transition-state theory on r2SCAN+rVV10 (no better than guessing on published processes) gives the initial uptake of (cyclopentadienyl)tris(dimethylamido)hafnium after the inhibitor butanethiol (100 Pa; a full layer wherever it stays) on bare Cu(111) versus amorphous HfO2 with 6.7 OH per nm² (precursor at 10 Pa) (remark: this method missed its lab check on sticking probabilities; first steps on ideal surfaces, not a film's selectivity; one patch of a glass that a learned potential made; the limits are for a further step that takes 1 s or no time; this approach missed its lab check on selectivity; uptake on Cu(111) is rough; uptake on HfO2 may be too low) a lower estimate of log10 of the relative uptake rate, Cu(111) vs. HfO2, at T = 150 °C of -28.0, a lower estimate of log10 of the relative uptake rate, Cu(111) vs. HfO2, at T = 250 °C of -23.0, an upper bound for the uptake rate on Cu(111) relative to that on HfO2, as log10, at 150 °C of -26.5 and an upper bound for the uptake rate on Cu(111) relative to that on HfO2, as log10, at 250 °C of -21.8.